Simulation summary

Ca2RuAgO6 (R3) was studied in r2SCAN (remark: doubtful: the gap is so narrow that the bands may be crossed or inverted), where its calculated bandgap equals 0.13 eV.

Within HSE06, Mg2Hg2Se3S (Pm) is found to have a calculated bandgap of 1.52 eV.

Within M08-HX, B6P5As (#8) is found to have a calculated bandgap of 3.97 eV.

Within B3PW91, lithium niobite (LiNbO2) (-1.5% uniaxial strain along [1-100]) is found to have a calculated bandgap of 2.76 eV.